Simulation summary

- La4GeBi (space group C2/c): r²SCAN avg. Bader vol. (La) 30.8 Å3, avg. Bader vol. (Ge) 29.6 Å3, avg. Bader vol. (Bi) 43.8 Å3
- Pd2ZrSi (space group Cmcm, orthorhombic): r²SCAN avg. Bader vol. (Pd) 18.6 Å3, avg. Bader vol. (Zr) 13.8 Å3, avg. Bader vol. (Si) 13.2 Å3
- Cs3Cd2Br3Cl4 (space group Immm, orthorhombic): r2SCAN+rVV10 avg. Bader vol. (Cs) 38.4 Å3, avg. Bader vol. (Cd) 16.0 Å3, avg. Bader vol. (Br) 34.8 Å3, avg. Bader vol. (Cl) 33.9 Å3
- Cs2NaInBi2 (space group Ibam): r2SCAN+rVV10 avg. Bader vol. (Cs) 44.0 Å3, avg. Bader vol. (Na) 11.2 Å3, avg. Bader vol. (In) 27.4 Å3, avg. Bader vol. (Bi) 57.6 Å3
- Y3SeS2 (space group Immm, orthorhombic): r²SCAN avg. Bader vol. (Y) 15.6 Å3, avg. Bader vol. (Se) 30.4 Å3, avg. Bader vol. (S) 27.4 Å3
- AgBS2O8 (space group P4/ncc, tetragonal): r²SCAN avg. Bader vol. (Ag) 19.1 Å3, avg. Bader vol. (B) 1.1 Å3, avg. Bader vol. (S) 3.6 Å3, avg. Bader vol. (O) 13.8 Å3
- Y4AuAl3 (space group P4/mmm): r²SCAN avg. Bader vol. (Y) 17.2 Å3, avg. Bader vol. (Au) 31.1 Å3, avg. Bader vol. (Al) 29.3 Å3
- La6AsP2Te3 (space group C2/m): r2SCAN+rVV10 avg. Bader vol. (La) 23.6 Å3, avg. Bader vol. (As) 35.4 Å3, avg. Bader vol. (P) 33.3 Å3, avg. Bader vol. (Te) 42.1 Å3
- inverse spinel nickel cobaltite (space group P4122, tetragonal): r2SCAN+U avg. Bader vol. (Ni) 7.7 Å3, avg. Bader vol. (Co) 8.9 Å3, avg. Bader vol. (O) 10.6 Å3
- K2RhBr5 (space group Cmcm): r2SCAN+rVV10 avg. Bader vol. (K) 21.7 Å3, avg. Bader vol. (Rh) 14.9 Å3, avg. Bader vol. (Br) 35.5 Å3
- Sr2PtGa (space group P21/m): r²SCAN avg. Bader vol. (Sr) 22.2 Å3, avg. Bader vol. (Pt) 39.4 Å3, avg. Bader vol. (Ga) 32.2 Å3
- CaCu2O4 (space group Pbcm, orthorhombic): r²SCAN avg. Bader vol. (Ca) 11.2 Å3, avg. Bader vol. (Cu) 9.7 Å3, avg. Bader vol. (O) 12.3 Å3
- Cr2Pt5Al (space group Pbam, orthorhombic): r²SCAN avg. Bader vol. (Cr) 9.6 Å3, avg. Bader vol. (Pt) 18.6 Å3, avg. Bader vol. (Al) 5.0 Å3
- Sr2Ca (space group I4/mmm, tetragonal): r²SCAN avg. Bader vol. (Sr) 45.1 Å3, avg. Bader vol. (Ca) 66.1 Å3
- YTaB4 (space group P6/mmm, hexagonal): r²SCAN avg. Bader vol. (Y) 13.3 Å3, avg. Bader vol. (Ta) 11.5 Å3, avg. Bader vol. (B) 9.3 Å3
- MoFe6Al5 (space group Immm, orthorhombic): r²SCAN avg. Bader vol. (Mo) 15.7 Å3, avg. Bader vol. (Fe) 16.6 Å3, avg. Bader vol. (Al) 7.3 Å3
- Rb5AtCl4 (space group C2/m, monoclinic): r2SCAN+rVV10 avg. Bader vol. (Rb) 29.4 Å3, avg. Bader vol. (At) 63.6 Å3, avg. Bader vol. (Cl) 41.0 Å3
- Y2PtGe6 (space group Cmce, orthorhombic): r²SCAN avg. Bader vol. (Y) 15.7 Å3, avg. Bader vol. (Pt) 23.1 Å3, avg. Bader vol. (Ge) 20.7 Å3
- KSrBiCl6 (space group P-31c, trigonal): r2SCAN+rVV10 avg. Bader vol. (K) 21.9 Å3, avg. Bader vol. (Sr) 19.0 Å3, avg. Bader vol. (Bi) 20.2 Å3, avg. Bader vol. (Cl) 37.2 Å3
- Sr4Fe3IrO12 (space group P4/m, tetragonal): r2SCAN+U avg. Bader vol. (Sr) 15.4 Å3, avg. Bader vol. (Fe) 7.1 Å3, avg. Bader vol. (Ir) 10.3 Å3, avg. Bader vol. (O) 12.2 Å3
- CaGaSi (space group P63/mmc, hexagonal): r²SCAN avg. Bader vol. (Ca) 14.5 Å3, avg. Bader vol. (Ga) 22.6 Å3, avg. Bader vol. (Si) 27.4 Å3
- La6Pd2PtN (space group P21/c, monoclinic): r²SCAN avg. Bader vol. (La) 26.6 Å3, avg. Bader vol. (Pd) 33.9 Å3, avg. Bader vol. (Pt) 32.8 Å3, avg. Bader vol. (N) 16.0 Å3
- Tl2Ge2Se5 (space group C2/c, monoclinic): r2SCAN+rVV10 avg. Bader vol. (Tl) 31.1 Å3, avg. Bader vol. (Ge) 15.3 Å3, avg. Bader vol. (Se) 33.4 Å3
- ZrCuGe (space group Pnma, orthorhombic): r²SCAN avg. Bader vol. (Zr) 14.8 Å3, avg. Bader vol. (Cu) 14.1 Å3, avg. Bader vol. (Ge) 19.4 Å3